bixbyite Y2O3, nitrogen-germanium pair (N_O–Ge_Y), charge +1, spin 1/2, on the Y site with 6 O at a mean 2.28 Å, about C1 symmetry, nucleus: Y with 5 O at 2.18 to 2.34 Å and 1 N at 2.61 Å, 2.61 Å from the atom with the most spin by PBEsol on HSE06 geometries (remark: the isotropic part lacks core polarization) → isotropic part of the ⁸⁹Y hyperfine tensor 0.00 MHz, Y-89 axial HFCC b (A∥ = a_iso + 2b) -2.24 MHz